Calculated properties

Crystal; Case; Theory; Remark; Result
amorphous ternary oxide containing gallium and zinc in a mole ratio of 1 to 1; "Zn atom (with a share of the trapped electrons; neighbours O at 1.96, 2.08 and 2.09 Å; nearest metal Zn at 2.39 Å; 1.78 Å from the defect) at an O vacancy holding one H (charge -1; as H on metal; the missing O was bonded to 1 Ga and 3 Zn; nearest metals Zn at 1.7 Å, Ga at 1.7 Å, Zn at 1.8 Å, Zn at 2.1 Å and Zn at 3.7 Å)"; HSE06 on r2SCAN geometries; "such values missed their lab check; a learned potential made the glass; it may ionize in a larger cell; metals trap two of the electrons"; "⁶⁷Zn quadrupolar coupling constant C_Q -22.5 MHz; electric field gradient asymmetry parameter 0.09"
melt-quenched amorphous InGaZnO4 (quench rate 3 K/ps); "Zn atom (bonded to 4 O; 2.15 Å from the defect) at an O vacancy (charge +2; the missing O was bonded to 2 In and 2 Zn; nearest metals Zn at 2.1 Å, In at 2.2 Å, In at 2.3 Å, Zn at 2.5 Å and Ga at 2.7 Å)"; r2SCAN; "such values missed their lab check; a learned potential made the glass; includes a lasting rearrangement of the glass"; "⁶⁷Zn quadrupolar coupling constant C_Q 19.6 MHz; electric field gradient asymmetry parameter 0.40"
amorphous Ga-Zn oxide (Ga:Zn = 1:5); Zn atom (bonded to 4 O at 1.90 to 2.03 Å), defect-free, quenched sample 5; r2SCAN with semicore states; "such values missed their lab check; a learned potential made the glass; the sign means little, as η is near 1"; ⁶⁷Zn quadrupolar coupling constant C_Q -17.4 MHz
amorphous ternary oxide containing gallium and zinc in a mole ratio of 5 to 1; "Zn atom (bonded to 4 O; 2.76 Å from the defect) at interstitial H (charge -1; as H on metal; nearest metals Ga at 1.6 Å, Zn at 2.2 Å, Zn at 2.8 Å, Ga at 2.9 Å and Ga at 3.0 Å)"; r2SCAN; "such values missed their lab check; a learned potential made the glass; usually not the lowest form at this charge"; "⁶⁷Zn quadrupolar coupling constant C_Q 21.2 MHz; electric field gradient asymmetry parameter 0.05"
amorphous 1:3:6 indium-gallium-zinc oxide; "Zn atom (bonded to 4 O; to 5 O without the defect; 3.68 Å from the defect) at an O vacancy with one H 3.7 Å away (charge -1; as H on metal; the missing O was bonded to 1 Ga and 3 Zn; the metals nearest to the vacant site are Ga at 1.3 Å, Ga at 1.7 Å, Zn at 2.3 Å, Zn at 3.3 Å and Zn at 3.4 Å)"; LAK on r2SCAN geometries; "such values missed their lab check; a learned potential made the glass; metals trap two of the electrons, and in HSE06 such forms are almost never as stable as charge +1"; ⁶⁷Zn quadrupolar coupling constant C_Q 44.2 MHz
amorphous 2:1:3 indium-gallium-zinc oxide; "Zn atom (bonded to 4 O; 3.94 Å from the defect) at an O vacancy (charge 0; the missing O was bonded to 1 In, 1 Ga and 2 Zn; nearest metals Zn at 1.6 Å, Zn at 1.6 Å, In at 2.0 Å, Ga at 2.3 Å and Zn at 3.3 Å)"; r2SCAN; "such values missed their lab check; a learned potential made the glass"; "⁶⁷Zn quadrupolar coupling constant C_Q 21.9 MHz; electric field gradient asymmetry parameter 0.32"
amorphous ternary oxide containing indium and zinc in a mole ratio of 1 to 3; "Zn atom (bonded to 4 O; 3.51 Å from the defect) at an O vacancy with one H 2.5 Å away (charge -1; as H on metal; the missing O was bonded to 1 In and 3 Zn; the metals nearest to the vacant site are Zn at 1.5 Å, Zn at 1.7 Å, In at 2.1 Å, Zn at 2.1 Å and Zn at 3.1 Å)"; r2SCAN; "such values missed their lab check; a learned potential made the glass; it may ionize in a larger cell; metals trap two of the electrons, and in HSE06 such forms are almost never as stable as charge +1"; "⁶⁷Zn quadrupolar coupling constant C_Q 19.5 MHz; electric field gradient asymmetry parameter 0.47"
amorphous ternary oxide containing indium and zinc in a mole ratio of 1 to 2; "Zn atom (bonded to 4 O; 3.42 Å from the defect) (the lower in coupling of 2 such) at an O vacancy holding one H (charge -1; as H on metal; the missing O was bonded to 4 Zn; nearest metals Zn at 1.8 Å, Zn at 1.8 Å, Zn at 2.0 Å, Zn at 2.1 Å and Zn at 2.9 Å)"; LAK on r2SCAN geometries; "such values missed their lab check; a learned potential made the glass; it may ionize in a larger cell; metals trap two of the electrons, and in HSE06 such forms are almost never as stable as charge +1"; ⁶⁷Zn quadrupolar coupling constant C_Q -22.4 MHz
amorphous In-Zn oxide (In:Zn = 1:5); "Zn atom (bonded to 4 O; 3.24 Å from the defect) at an O vacancy holding one H (charge +1; as H on metal; the missing O was bonded to 2 In and 2 Zn; nearest metals Zn at 2.0 Å, Zn at 2.0 Å, In at 2.2 Å, In at 2.9 Å and Zn at 3.2 Å)"; r2SCAN; "such values missed their lab check; a learned potential made the glass"; "⁶⁷Zn quadrupolar coupling constant C_Q 18.6 MHz; electric field gradient asymmetry parameter 0.74"
amorphous Ga-Zn oxide (Ga:Zn = 1:2); "Zn atom (bonded to 3 O and 1 H; to 4 O without the defect; 1.91 Å from the defect) at an O vacancy holding one H (charge +1; as H on metal; the missing O was bonded to 2 Ga and 1 Zn; nearest metals Ga at 2.1 Å, Zn at 2.3 Å, Ga at 2.4 Å, Ga at 3.0 Å and Zn at 3.2 Å)"; HSE06 on r2SCAN geometries; "such values missed their lab check; a learned potential made the glass; includes a lasting rearrangement of the glass; the sign means little, as η is near 1"; ⁶⁷Zn quadrupolar coupling constant C_Q -35.8 MHz
amorphous 3:1:2 indium-gallium-zinc oxide; "Zn atom (bonded to 5 O; 3.65 Å from the defect) at an O vacancy with one H 2.8 Å away (charge -1; as H on metal; the missing O was bonded to 2 In, 1 Ga and 1 Zn; the metals nearest to the vacant site are In at 1.5 Å, In at 2.1 Å, Zn at 2.2 Å, Ga at 2.2 Å and Ga at 3.4 Å)"; HSE06 on r2SCAN geometries; "such values missed their lab check; a learned potential made the glass; metals trap two of the electrons, and in HSE06 such forms are almost never as stable as charge +1"; ⁶⁷Zn quadrupolar coupling constant C_Q -27.2 MHz
amorphous 3:1:1 indium-gallium-zinc oxide; "Zn atom (bonded to 4 O; 2.54 Å from the defect) at interstitial H (charge +1; as a hydroxyl; nearest metals In at 2.4 Å, Zn at 2.5 Å, Zn at 2.6 Å, In at 2.6 Å and In at 2.6 Å)"; LAK on r2SCAN geometries; "such values missed their lab check; a learned potential made the glass"; ⁶⁷Zn quadrupolar coupling constant C_Q 25.0 MHz